DFT results

ordered In0.5Ga0.5S [P-6m2] | GW (G0W0 from PBE) | computed band gap 1.89 eV